Simulation summary

1. RbBa5Nb2Te10 (I422), (211) surface: r2SCAN specific surface energy 0.30 J/m^2
2. MgB₂C₃ (#15): the RPA on formation and cohesion (on r2SCAN's orbitals) RPA energy of formation ΔE_f -0.18 eV/atom, cohesive energy E_coh from ACFDT-RPA 5.82 eV/atom
3. Sr₂RhO₅ (#33): r2SCAN twist rate of the spin spiral 272 ° per nm, pitch length of the magnetic spiral 13 Å, spin-spiral turn angle between the closest neighbors that turn, measured from collinear alignment 85 deg
4. InHf₃N₅ (#194): r2SCAN calculated smallest valence-to-conduction band separation at the same k-point 1.03 eV
5. BaLaNbO5 (P3): r2SCAN atomic volume 14.6 Å³/atom
6. InTa₂N₂ (#38): r2SCAN density ρ 12.28 g/cc, energy relative to competing phases 565 meV per atom, crystal binding energy relative to isolated atoms 6.10 eV/atom, total DOS at the Fermi energy 0.42 per eV per atom
7. La₂CoTiS₅ (#58): r2SCAN+rVV10 largest atomic magnetic moment 1.73 μB, volume magnetization μ_0M 0.00 T
8. NbTcP₂ (#187): r2SCAN atomic volume 14.8 Å³/atom
9. InVO₄ (#2), (0 1 0) facet: r2SCAN E_vac − E_VBM 7.50 eV
10. NiSi2Se5F (P-1): r2SCAN+rVV10 atomic volume 22.9 Å³/atom
11. Li₇SbTe₂ (#44), (1 1 0) facet: r2SCAN specific surface energy 0.34 J/m^2
12. CrNbSe4 (P3m1): r2SCAN+rVV10 spin-spiral stabilization energy relative to the most stable collinear configuration 0.0 meV per magnetic atom, twist rate of the spin spiral 0 ° per nm, spin-spiral turn angle between the closest neighbors that turn, measured from collinear alignment 0.00 deg
13. antiperovskite MgCo₃C, (1 1 0) facet: r2SCAN specific surface energy 2.32 J/m^2
14. Ag(BF₄)F (#85): r2SCAN density ρ 4.01 g/cc, energy relative to competing phases -43 meV per atom, crystal binding energy relative to isolated atoms 4.25 eV/atom
15. Ru₂P₂S (#12): r2SCAN+rVV10 (remark: the magnetic order is undecided) net magnetic moment μ 0.04 Bohr magnetons per atom
16. Cs₃Rb(O₂)₃ (#167): r2SCAN+rVV10 ΔH_f -1.07 eV/atom